Calculated properties

Task: estimate the GGA-PBE result for the (11-20) face of theta-tantalum(III) nitride (slab thickness = 5.9 Å).
Answer: work function φ 4.35 eV
Experiment gives TaN (phase not stated) a work function of 4.3 eV (film, approximate, gate metal).

Task: estimate the GFN1-xTB (tight binding) result for Zr2Pt3S2Se8 [P-3m1, No. 164] (remark: doubtful: it relaxed to a cell whose proportions differ from the given one's by over 8%).
Answer: density of states N(E) averaged over approximately EF ± 0.4 eV 0.527 states/eV per atom

Task: estimate the PBE+D3 result for O_i^× in ordered Mg0.25Zn0.75O [P3m1, No. 156] (relative to the pure elements, supercell of 32 atoms) (remark: doubtful: it includes the strain energy of another functional's geometry).
Answer: E_form 1.72 eV

Q: What does PBE+D3(BJ) give for a 2D sheet of AuBr (aurous bromide) [P4_2/ncm, No. 138] (2 monolayers)?
A: The average electron effective mass is 0.76 m0.